Calculated properties

beta-Ga$_{2}$O$_{3}$ (#12), point defect Ag$_{\mathrm{Ga}}$, charge -1, spin 1/2, on the Ga site with 6 O at a mean 2.00 Å, about C1 symmetry, nucleus: Ga with 4 O at 1.81 to 1.87 Å, 3.29 Å from the atom with the most spin; r²SCAN on HSE06 geometries; ⁶⁹Ga quadrupolar coupling constant C$_{Q}$: -17.9 MHz; spin density integrated over the atom's Voronoi cell: 0.001 electrons
GaN, (Li$_{\mathrm{Ga}}$ + Li$_{\mathrm{i}}$) complex, charge +1, spin 1, about Cs symmetry, nucleus: Ga with 4 N at 1.91 to 2.00 Å and 1 Li at 2.48 Å, 2.0 Å from the atom with the most spin; DD-PBE0 on HSE06 geometries; ⁶⁹Ga quadrupolar coupling constant C$_{Q}$: 26.7 MHz; spin density integrated over the atom's Voronoi cell: -0.002 electrons